## LuPt3B (P4mm)
DFT (r2SCAN) results
formation enthalpy: -0.98 eV/atom

## LaIr2Al9 (I4_1/amd)
DFT (r2SCAN) results
formation enthalpy: -0.65 eV/atom